(101)-oriented alpha-cristobalite SiO2 with a silanol number of 4.9 OH/nm2 (all single silanols), reaction O-SiH(OH)2* + H2O → O-Si(OH)3* + H2 (co-reactant's ligand exchange; following O-H* + SiH(NMe2)3 → O-SiH(NMe2)2* + HNMe2 and then O-SiH(NMe2)2* + H2O → O-SiH(NMe2)(OH)* + HNMe2 and then O-SiH(NMe2)(OH)* + H2O → O-SiH(OH)2* + HNMe2; the grafted Si is bonded to one O of the surface), 1.63 nm² cell; r2SCAN+rVV10; TS bond length of the new Si-O bond: 1.75 angstrom; TS bond length of the new H-O bond: 1.35 angstrom; H–H separation in the transition state (bond formed in the reaction): 1.04 angstrom; interatomic O-H distance at the TS for the shorter of two bonds that break: 1.08 angstrom; interatomic O-H distance at the TS for the longer of two bonds that break: 1.18 angstrom; saddle-point distance R(Si···H) of the bond broken in the reaction: 1.83 angstrom